The etch step (*O)SiF3 + HF(g) → *OH + SiF4(g) (HF breaking the last Si-O back bond; once the site has reacted with 2 HF) on amorphous SiO2 with 4.1 OH per nm² (at a site where one Si atom starts bonded to F at 1.56, F at 1.57, F at 1.57, O at 1.60 Å, 1.45 nm² cell) was studied in transition-state theory on rev-vdW-DF2//r2SCAN+rVV10 (remark: r2SCAN+rVV10 missed its lab check on barriers; a lower path may exist; one patch of a glass that a learned potential made; one site of one small amorphous model; the surface is metastable, as it has a lower form), where its log10(k/s⁻¹) from the adsorbed state at 25 °C equals -8.5, its log10(k/s⁻¹) from the adsorbed state at 250 °C equals 0.4 and its log10(k/s⁻¹) from the adsorbed state at 600 °C equals 5.1.